Computed values

Calculations on LiC (Immm) (4 GPa) with r2SCAN yield a change in cell volume of -8.053 %.
Calculations on PbTiO3 (P4mm) (at 8 GPa) with PBEsol yield a change in cell volume of -6.966 %.
With PBEsol, we obtain for hcp Ag (P63/mmc) (at 4.5 GPa) a change in cell volume of -3.392 %.
Calculations on hcp Y (1 GPa) with PBEsol yield a change in cell volume of -2.306 %.
Calculations on AlB2-type TaB<sub>2</sub> (3 GPa) with PBEsol yield a change in cell volume of -0.920 %.